With hybrid DFT (HSE06), we obtain for Mg on Zr's site next to Nb on Zr's site in monoclinic ZrO2 [P21/c] (charge -2, spin 1/2, about C1 symmetry, nucleus: O with 1 Nb at 2.00 Å, 1 Zr at 2.00 Å and 1 Mg at 2.04 Å, 2.0 Å from the atom with the most spin) an isotropic ¹⁷O hyperfine coupling a of 3.02 MHz, an axial ¹⁷O hyperfine coupling b (A∥ = a + 2b) of -2.39 MHz, a quadrupole coupling eQVzz/h of ¹⁷O of 1.39 MHz, a field-gradient asymmetry η of 0.81, a net spin on the atom (in its Voronoi cell) of 0.012 electrons and a net p spin on the atom (in its PAW sphere) of -0.005 electrons. With hybrid DFT (HSE06), we obtain for the (Nb_Hf + Hᵢ) complex in monoclinic HfO₂ (charge -1, spin 1/2, about C1 symmetry, nucleus: O with 3 Hf at 2.14 to 2.19 Å, 1 Nb at 2.25 Å and 1 H at 2.26 Å, 2.25 Å from the atom with the most spin) an isotropic ¹⁷O hyperfine coupling a of 2.52 MHz, an axial ¹⁷O hyperfine coupling b (A∥ = a + 2b) of -2.15 MHz, a quadrupole coupling eQVzz/h of ¹⁷O of 0.90 MHz, a field-gradient asymmetry η of 0.68, a net spin on the atom (in its Voronoi cell) of 0.016 electrons and a net p spin on the atom (in its PAW sphere) of -0.001 electrons. With r2SCAN on HSE06 geometries, we obtain for C on Al's site next to Mg on Al's site in alpha-Al2O3 [R-3c] (charge +1, spin 1/2, about C1 symmetry, nucleus: O with 4 Al at 1.84 to 1.98 Å, 2.61 Å from the atom with the most spin) (remark: in a test radical the isotropic part was over 25% off the all-electron value) an isotropic ¹⁷O hyperfine coupling a of -2.72 MHz and an axial ¹⁷O hyperfine coupling b (A∥ = a + 2b) of -4.61 MHz. Calculations on the (C_O + Sn_Ga) complex in β-Ga₂O₃ [C2/m] (charge 0, spin 1/2, on the Ga site with 6 O at a mean 2.00 Å and the O site with 3 Ga at a mean 1.87 Å, about Cs symmetry, nucleus: O with 4 Ga at 1.89 to 2.09 Å, 2.98 Å from the atom with the most spin, mean of 2 alike) with r2SCAN on HSE06 geometries (remark: this charge is never the stable one; in a test radical the isotropic part was over 25% off the all-electron value) yield an isotropic ¹⁷O hyperfine coupling a of -4.22 MHz and an axial ¹⁷O hyperfine coupling b (A∥ = a + 2b) of -1.44 MHz. Calculations on the (La_Hf + Y_Zr) complex in ordered Hf₀.₅Zr₀.₅O₂ [Pc] (polar orthorhombic phase, Hf and Zr in alternate (001) planes, charge -1, spin 1/2, about C1 symmetry, nucleus: O with 1 Hf at 2.02 Å, 1 Zr at 2.15 Å, 1 O at 2.28 Å and 1 La at 2.53 Å, 2.28 Å from the atom with the most spin) with PBEsol on HSE06 geometries (remark: this charge is never the stable one; the defect's images may have set the spin's place) yield an isotropic ¹⁷O hyperfine coupling a of -28.5 MHz, an axial ¹⁷O hyperfine coupling b (A∥ = a + 2b) of -55.5 MHz, a quadrupole coupling eQVzz/h of ¹⁷O of -5.43 MHz and a net spin on the atom (in its Voronoi cell) of 0.361 electrons. Calculations on the (Al_La + Al_La) complex in A-type La₂O₃ (charge +1, spin 1/2, about C1 symmetry, nucleus: O with 4 La at 2.37 to 2.48 Å, 2.96 Å from the atom with the most spin) with DD-PBE0 on HSE06 geometries yield an isotropic ¹⁷O hyperfine coupling a of -2.98 MHz, an axial ¹⁷O hyperfine coupling b (A∥ = a + 2b) of -4.50 MHz, a quadrupole coupling eQVzz/h of ¹⁷O of -0.68 MHz and a net spin on the atom (in its Voronoi cell) of 0.024 electrons. With PBEsol on HSE06 geometries, we obtain for Au_Mg in MgO [Fm3̄m] (charge 0, spin 1/2, about D4h symmetry, nucleus: O with 5 Mg at 2.04 to 2.15 Å and 1 Au at 2.19 Å, 2.19 Å from the atom with the most spin, mean of 4 alike) an isotropic ¹⁷O hyperfine coupling a of -50.5 MHz, an axial ¹⁷O hyperfine coupling b (A∥ = a + 2b) of -19.5 MHz, a quadrupole coupling eQVzz/h of ¹⁷O of -3.86 MHz and a net spin on the atom (in its Voronoi cell) of 0.119 electrons. With PBEsol on HSE06 geometries, we obtain for Ni_Ge in rutile GeO₂ (charge -1, spin 1/2, about D2h symmetry, nucleus: O with 3 Ge at 1.86 to 1.89 Å, 4.38 Å from the atom with the most spin, mean of 2 alike) an isotropic ¹⁷O hyperfine coupling a of -16.8 MHz, an axial ¹⁷O hyperfine coupling b (A∥ = a + 2b) of -1.70 MHz, a quadrupole coupling eQVzz/h of ¹⁷O of 7.63 MHz and a net spin on the atom (in its Voronoi cell) of 0.011 electrons.